Simulation summary

ordered ZnI2.5Cl0.5 [P21/m, #11]
functional: r2SCANh
net magnetic moment μ: 0.00 Bohr magnetons per atom

rubidium aluminum vanadium oxide RbAlV3O8 [Cm, #8]
functional: r2SCAN+U
remark: the magnetic order is undecided
net magnetic moment μ: 0.23 Bohr magnetons per atom

ZrCoSn intermetallic [P-62m, #189]
functional: r²SCAN
net magnetic moment μ: 0.00 Bohr magnetons per atom

potassium niobium tungsten oxide KNbWO6 [Ima2, #46]
functional: r2SCAN+U
net magnetic moment μ: 0.00 Bohr magnetons per atom

Ca3Si2O4(CN2)3 [P-31m]
functional: PBE0
net magnetic moment μ: 0.00 Bohr magnetons per atom

lithium niobium oxide LiNbO3 [P31c, #159]
functional: HSE06
net magnetic moment μ: 0.00 Bohr magnetons per atom

Pd3Zn4 intermetallic [Immm, #71]
functional: r²SCAN
net magnetic moment μ: 0.00 Bohr magnetons per atom

copper vanadium oxide Cu5V2O8 [P21/c, #14]
functional: r2SCAN+U
remark: the magnetic order is undecided
net magnetic moment μ: 0.07 Bohr magnetons per atom

Na6Fe3(PO4)4 [P-1, #2]
functional: r2SCAN+U
remark: the magnetic order is undecided
net magnetic moment μ: 0.14 Bohr magnetons per atom

rubidium silver hydride RbAgH3 [I4/mmm, #139]
functional: r2SCAN+rVV10
net magnetic moment μ: 0.00 Bohr magnetons per atom

Li3C12Te [P-3m1, #164]
functional: r²SCAN
net magnetic moment μ: 0.00 Bohr magnetons per atom

CaCuP [P63/mmc]
functional: r2SCAN+rVV10
net magnetic moment μ: 0.00 Bohr magnetons per atom

calcium magnesium aluminum carbide Ca4MgAl10C10 [R3m, #160]
functional: r²SCAN
net magnetic moment μ: 0.00 Bohr magnetons per atom

Ga2GeSe [P-4m2]
functional: HSE06
net magnetic moment μ: 0.00 Bohr magnetons per atom

ordered PbTe0.2S0.8 [I4/m, #87]
functional: r²SCAN
net magnetic moment μ: 0.00 Bohr magnetons per atom

PbSb2Te4 [R-3m, #166]
functional: rev-vdW-DF2
net magnetic moment μ: 0.00 Bohr magnetons per atom

yttrium hafnium nitride Y2HfN3 [C2/m, #12]
functional: r²SCAN
net magnetic moment μ: 0.00 Bohr magnetons per atom

barium strontium cerium oxide BaSrCeO4 [Pmc21, #26]
functional: r²SCAN
net magnetic moment μ: 0.00 Bohr magnetons per atom

SrLaFeMoO6 [P21, #4]
functional: r²SCAN
net magnetic moment μ: 0.30 Bohr magnetons per atom

yttrium magnesium scandium sulfide YMgScS4 [Imma, #74]
functional: r²SCAN
net magnetic moment μ: 0.00 Bohr magnetons per atom

manganese niobium oxide Mn3NbO8 [C2/m, #12]
functional: HSE06
remark: the magnetic order is undecided
net magnetic moment μ: 0.00 Bohr magnetons per atom

Sn4Sb2Te [R-3m, #166]
functional: optB86b-vdW
net magnetic moment μ: 0.00 Bohr magnetons per atom

indium aluminum oxide InAlO3 [Pna21, #33]
functional: r²SCAN
net magnetic moment μ: 0.00 Bohr magnetons per atom

mercury tungsten sulfide HgWS2 [P-6m2, #187]
functional: r2SCAN+rVV10
net magnetic moment μ: 0.00 Bohr magnetons per atom